First-principles data

With DD-PBE0, we obtain for a water interstitial (H2O or 2 OH) in amorphous In-Ga-Zn oxide of atomic ratio In:Ga:Zn = 1:2:1 (Fermi level at the conduction band minimum, against water vapour) (remark: a learned potential made the glass; not checked against measurements, and a related check on crystals missed; without dispersion) a standard deviation over sites beside voids of the formation energy (charge 0, as two hydroxyls) of 0.29 eV and a standard deviation over sites beside voids of the formation energy (charge 0, as a whole molecule) of 0.20 eV.
Calculations on an interstitial water molecule (undissociated or as an OH pair) in a-InGaZnO<sub>4</sub> (Fermi level at the conduction band minimum, against water vapour) with HSE06 (relaxed in HSE06) (remark: a learned potential made the glass; not checked against measurements, and a related check on crystals missed; without dispersion) yield a standard deviation over sites beside voids of the formation energy (charge 0, as two hydroxyls) of 0.31 eV and a standard deviation over sites beside voids of the formation energy (charge 0, as a whole molecule) of 0.22 eV.
Calculations on a single H<sub>2</sub> molecule in an interstitial position in amorphous 1:2 In-Ga oxide (E<sub>F</sub> at the CBM, relative to H<sub>2</sub> gas) with HSE06 hybrid DFT (remark: a learned potential made the glass; not checked against measurements) yield a standard deviation over sites beside voids of the formation energy (charge 0, where H2 stays whole) of 0.12 eV.